When IrTa2Te6 (C2/m) is calculated with r²SCAN+rVV10, the Ta-site Vzz is 14.4 ×10²¹ V/m², the EFG asymmetry (Ta) is 0.76, the Ta quadrupolar coupling magnitude is 1107 MHz and the max. NQR freq. (Ta) is 223 MHz.
We ran HSE06 hybrid DFT on Sr6N3I2Cl (P-3m1) and found that its theoretical bandgap is 2.86 eV.
When Pd2CaAsP (I4mm) is calculated with r2SCAN meta-GGA, the n(P 3p) per atom summed over filled states is 3.8 and the occupied P 3p band center relative to the Fermi level is -4.57 eV.
We ran HSE06 hybrid DFT on TlLi2PSe4 (I-42m) and found that its theoretical Eg (direct) is 2.28 eV, its theoretical Eg (with SOC) is 2.04 eV and its theoretical smallest same-k valence-to-conduction gap with SOC is 2.19 eV.
We ran r2SCAN meta-GGA on V4Cr3Ru (Pmmm) and found that its d ln M/d ln V is 4.79 and its hydrostatic bulk modulus is 156 GPa.
When Bi2Te2Se (P21/m) is calculated with HSE06 hybrid DFT, the theoretical bandgap is 0.61 eV. Measurements on Bi2Te2Se (R-3m) find a band gap of 0.29 eV (maximum of Bi2Te3-Bi2Se3 alloy series, near this composition).
When the 197Au Mössbauer effect in GaAuZr6 (Pm-3) is calculated with r2SCAN meta-GGA, the quadrupole splitting (QS) at the Au site is 0.00 mm/s.
When C14H14Cl2N4O4 (P2_1/c) is calculated with r2SCAN meta-GGA, the r²SCAN energy gap without spin-orbit interaction is 2.11 eV.
When CoTaSi (Pnma) is calculated with r2SCAN meta-GGA, the bare intraband plasma frequency ħω_p is 1.52 eV, the unscreened plasma energy (minimum over polarisation directions) is 1.19 eV, the lowest plasmon energy ħω_pl is 22.18 eV, the solar absorptance of an opaque sample is 45 %, the visible light transmission (VLT) through a 10 nm film is 20 % and the width of the hyperbolic frequency range is 0.00 eV.
We ran r²SCAN+rVV10 on CuHgMnSnSe4 (I-4) and found that its net magnetization is 0.00 μB per atom.
We ran r2SCAN meta-GGA on CoTh2 (C2/m) and found that its imaginary part of the interband dielectric function at 0.5 eV is 140, its imaginary part of the interband dielectric function at 0.75 eV is 85, its imaginary part of the interband dielectric function at 1 eV is 53, its imaginary part of the interband dielectric function at 1.25 eV is 45, its imaginary part of the interband dielectric function at 1.5 eV is 39 and its imaginary part of the interband dielectric function at 2 eV is 30.
We ran r²SCAN+rVV10 on PtTl2Br2Cl2 (Pmm2) and found that its theoretical smallest same-k valence-to-conduction gap with SOC is 1.61 eV.
We ran r2SCAN meta-GGA on SnRh3La2Ge4 (P-4m2) and found that its imaginary part of the interband dielectric function at 3 eV is 12 and its imaginary part of the interband dielectric function at 5 eV is 9.9.
When AlBa2GeP (P2_1/m) is calculated with HSE06 hybrid DFT, the theoretical bandgap is 0.60 eV.
We ran r2SCAN meta-GGA on Ga3AuLa2 (Pmm2) and found that its imaginary part of the interband dielectric function at 3 eV is 9.2 and its imaginary part of the interband dielectric function at 5 eV is 10.
We ran r2SCAN meta-GGA on Y3NiPt2Zn3 (P-62m) and found that its R at λ = 450 nm is 53 %, its R at λ = 550 nm is 57 %, its R at λ = 633 nm is 48 % and its R at λ = 650 nm is 49 %.
When YAg2RbCl6 (R3) is calculated with r²SCAN+rVV10 shifted to the HSE06 gap, the static refractive index n(0) is 1.79, the optical dielectric constant is 3.22, the real refractive index (589 nm) is 1.83, the long-wavelength birefringence is 0.006, the Δn(589 nm) is 0.007 and the reciprocal dispersive power is 33.
When SrMgAu2Si2 (P-3m1) is calculated with r2SCAN meta-GGA, the Sr-site Vzz is -0.55 ×10²¹ V/m², the EFG asymmetry (Sr) is 0.00, the Sr quadrupolar coupling magnitude is 4.03 MHz, the max. NQR freq. (Sr) is 0.672 MHz, the Mg-site Vzz is 0.47 ×10²¹ V/m² and the EFG asymmetry (Mg) is 0.00.
When CoGeSe (P2_1) is calculated with r2SCAN meta-GGA, the energy above the hull (EAH) is 56 meV/atom, the cohesive energy of the solid is 3.94 eV/atom and the ρ is 7.38 g/cm^3.
When PtTe5 (Cmmm) is calculated with r²SCAN+rVV10, the volume is 30.0 Å³/atom.
We ran r2SCAN meta-GGA on Yb2P2O7 (C2/m) and found that its volume is 13.3 Å³/atom.
We ran r²SCAN+rVV10 on C8H7ClO (P2_12_12_1) and found that its energy separation between the two highest valence bands is 0.00 eV.
When InMg5Ba6 (Immm) is calculated with r2SCAN meta-GGA, the bare intraband plasma frequency ħω_p is 2.81 eV, the unscreened plasma energy (minimum over polarisation directions) is 2.51 eV, the lowest plasmon energy ħω_pl is 8.51 eV, the localized surface plasmon resonance quality factor −ε1/ε2 at 633 nm is 0.24, the solar absorptance of an opaque sample is 41 % and the visible light transmission (VLT) through a 10 nm film is 37 %.
When Rh6MgAs4 (P-6m2) is calculated with r2SCAN meta-GGA, the electronic density of states at the Fermi level N(EF) is 0.44 per eV per atom.
We ran r2SCAN meta-GGA on Cr4GaCoS8 (F-43m) and found that its G is 44.1 GPa, its Young modulus is 115 GPa, its transverse contraction ratio is 0.30, its ρ is 4.00 g/cm^3, its hydrostatic bulk modulus is 95.0 GPa and its elastic anisotropy (universal index) is 0.17.
When In8RhCe2 (P4/mmm) is calculated with r2SCAN meta-GGA, the plasma frequency ωp is 3.39 eV, the Fermi velocity vF (rms) is 4.61 ×10⁵ m/s, the ρ·λ is 22.0 ×10⁻¹⁶ Ω m², the minimum plasma energy ħω_p is 2.36 eV, the highest plasma frequency ωp in any direction is 3.80 eV and the best-axis ρλ is 18.2 ×10⁻¹⁶ Ω m².
We ran r2SCAN meta-GGA on Ag2Cu2TeO6 (C2/m) and found that its G is 25.0 GPa, its Young modulus is 65.4 GPa, its transverse contraction ratio is 0.31, its ρ is 6.23 g/cm^3, its hydrostatic bulk modulus is 39.1 GPa and its elastic anisotropy (universal index) is 16.
We ran r2SCAN meta-GGA on CaScZn2 (P4/mmm) and found that its average Ca Bader charge is 1.27 e, its average Sc Bader charge is 1.42 e and its average Zn Bader charge is -1.35 e.
When SnK2F6 (P-3m1) is calculated with HSE06 hybrid DFT, the theoretical bandgap is 7.86 eV.
We ran r²SCAN+U+rVV10 on FeGa2Cl8 (C2/c) and found that its net magnetization is 0.00 μB per atom.
We ran r2SCAN meta-GGA on Ga4Sr3Ge4 (C2/m) (remark: metallic, and in good metals electrons carry most of the heat) and found that its bulk/shear modulus ratio is 1.66, its longitudinal speed of sound is 4.21 km s⁻¹, its shear-wave speed cs is 2.43 km s⁻¹, its Debye-averaged speed of sound is 2.70 km s⁻¹, its Debye temperature TD is 280 K and its theoretical minimum κL is 0.61 W/(m K).
We ran r2SCAN meta-GGA on ZnNi5 (Pmmn) and found that its saturation magnetic polarisation Js is 0.46 T and its spin polarisation at the Fermi level is -68 %.